{"compound": "CaCu5-type ThNi5", "method": "r2SCAN with spin–orbit coupling", "Th orbital magnetic moment (spin quantization axis along c) [μ_B]": -0.010, "Th orbital moment for magnetization along the a axis [μ_B]": -0.014}
{"compound": "Zr2CoH5", "space_group": "P4/ncc", "method": "r2SCAN with spin–orbit coupling", "Zr orbital magnetic moment (spin quantization axis along c) [μ_B]": 0.006}
{"compound": "FeVO4", "space_group": "Pnc2", "method": "r2SCAN with spin–orbit coupling", "Fe orbital moment for magnetization along the a axis [μ_B]": 0.016, "Fe orbital moment for magnetization along the b axis [μ_B]": 0.015}
{"compound": "MnNi4Pt4", "space_group": "I4/mmm", "method": "r2SCAN with spin–orbit coupling", "Mn orbital magnetic moment (spin quantization axis along c) [μ_B]": 0.045, "Ni orbital magnetic moment (spin quantization axis along c) [μ_B]": 0.032, "Pt orbital magnetic moment (spin quantization axis along c) [μ_B]": 0.059, "Mn orbital moment for magnetization along [110] [μ_B]": 0.031, "Ni orbital moment for magnetization along [110] [μ_B]": 0.017, "Pt orbital moment for magnetization along [110] [μ_B]": 0.075}